Calculated properties

Calculations on KNa2VO8 [I-42m] with r²SCAN (remark: doubtful: the cell and its end members may not have kept one structure) yield a mixing enthalpy with respect to I-42m K3VO8 and I-42m Na3VO8 of 17.42 meV atom⁻¹.

With HSE, we obtain for K2NaVO8 [I-42m] (remark: doubtful: it includes the strain energy of another functional's geometry) a mixing enthalpy with respect to I-42m K3VO8 and I-42m Na3VO8 of 29.28 meV atom⁻¹.